formula & symmetry & functional & result \\
\hline
monoclinic AlPt₄Ge₃ & Pm & DFT-PBEsol & average distance between Ge and its 6 nearest neighbours 2.576 angstrom; average distance between Al and its 6 nearest neighbours 2.562 angstrom \\
PtGeSe2Te2 & P-1 & rVV10 & average distance between Ge and its 6 nearest neighbours 2.781 angstrom \\
triclinic SnCa₂GeCl₈ & P-1 & r2SCAN+rVV10 & average distance between Ge and its 6 nearest neighbours 2.695 angstrom \\
monoclinic Ta₄Ge₃P & C2 & DFT-r2SCAN & average distance between Ge and its 6 nearest neighbours 2.626 angstrom; average distance between P and its 6 nearest neighbours 2.565 angstrom \\